Calculated properties

When CsAgF2 (cesium silver fluoride) (Cmcm) is calculated with r2SCAN, the mean Bader basin volume (Cs) is 31.1 Å³, the mean Bader basin volume (Ag) is 20.0 Å³ and the mean Bader basin volume (F) is 14.6 Å³.
When the Mo-Cr-Pd compound MoCrPd6 (P4/mmm) is calculated with r2SCAN, the mean Bader basin volume (Mo) is 13.3 Å³, the mean Bader basin volume (Cr) is 11.2 Å³ and the mean Bader basin volume (Pd) is 15.7 Å³.
When Ti5VP6O24 (P1) is calculated with r2SCAN+U, the mean Bader basin volume (Ti) is 8.5 Å³, the mean Bader basin volume (V) is 7.9 Å³, the mean Bader basin volume (P) is 2.8 Å³ and the mean Bader basin volume (O) is 15.3 Å³.
When Ca2PbFeCl8 (P2/m) is calculated with r2SCAN+U+rVV10, the mean Bader basin volume (Ca) is 13.2 Å³, the mean Bader basin volume (Pb) is 24.2 Å³, the mean Bader basin volume (Fe) is 11.2 Å³ and the mean Bader basin volume (Cl) is 31.9 Å³.
When Cs2GeO2S (C2/m) is calculated with r2SCAN+rVV10, the mean Bader basin volume (Cs) is 37.5 Å³, the mean Bader basin volume (Ge) is 10.0 Å³, the mean Bader basin volume (O) is 19.1 Å³ and the mean Bader basin volume (S) is 36.7 Å³.
We ran r2SCAN+rVV10 on C6H5IN2O2 (P-1) and found that its mean Bader basin volume (C) is 10.0 Å³, its mean Bader basin volume (H) is 5.0 Å³, its mean Bader basin volume (O) is 16.0 Å³, its mean Bader basin volume (N) is 11.2 Å³ and its mean Bader basin volume (I) is 41.5 Å³.
We ran r2SCAN+rVV10 on RbCH4 (Pnma) and found that its mean Bader basin volume (Rb) is 84.9 Å³, its mean Bader basin volume (C) is 13.0 Å³ and its mean Bader basin volume (H) is 9.7 Å³.
When the Ca-Ag-Al compound Ca2AgAl7 (P-4m2) is calculated with r2SCAN, the mean Bader basin volume (Ca) is 14.9 Å³, the mean Bader basin volume (Ag) is 27.5 Å³ and the mean Bader basin volume (Al) is 21.5 Å³.
When EuPt2H6 (P4/mmm) is calculated with r2SCAN, the mean Bader basin volume (Eu) is 17.0 Å³, the mean Bader basin volume (Pt) is 22.5 Å³ and the mean Bader basin volume (H) is 5.4 Å³.
When Pd2ZnSi (palladium zinc silicide) (Cmcm) is calculated with r2SCAN, the mean Bader basin volume (Pd) is 16.8 Å³, the mean Bader basin volume (Zn) is 12.0 Å³ and the mean Bader basin volume (Si) is 11.4 Å³.
We ran r2SCAN on gamma-In4Au9 and found that its mean Bader basin volume (Au) is 20.1 Å³ and its mean Bader basin volume (In) is 16.3 Å³.
When SrLa3Co8P8 (strontium lanthanum cobalt phosphide) (P4/mmm) is calculated with r2SCAN, the mean Bader basin volume (Sr) is 17.9 Å³, the mean Bader basin volume (La) is 20.9 Å³, the mean Bader basin volume (Co) is 11.5 Å³ and the mean Bader basin volume (P) is 18.6 Å³.
We ran r2SCAN+rVV10 on CsTcHCl6 (Cm) and found that its mean Bader basin volume (Cs) is 37.0 Å³, its mean Bader basin volume (Tc) is 12.4 Å³, its mean Bader basin volume (H) is 2.5 Å³ and its mean Bader basin volume (Cl) is 30.1 Å³.
When the Co-Hf-In compound Co2HfIn (Fm-3m) is calculated with r2SCAN, the mean Bader basin volume (Co) is 15.1 Å³, the mean Bader basin volume (Hf) is 13.7 Å³ and the mean Bader basin volume (In) is 17.1 Å³.
When TlAg2RhBr6 (thallium silver rhodium bromide) (R-3) is calculated with r2SCAN+rVV10, the mean Bader basin volume (Tl) is 31.2 Å³, the mean Bader basin volume (Ag) is 19.4 Å³, the mean Bader basin volume (Rh) is 14.5 Å³ and the mean Bader basin volume (Br) is 32.7 Å³.
When LiPuO6As (P-1) is calculated with r2SCAN, the mean Bader basin volume (Li) is 3.4 Å³, the mean Bader basin volume (Pu) is 14.8 Å³, the mean Bader basin volume (As) is 7.7 Å³ and the mean Bader basin volume (O) is 16.7 Å³.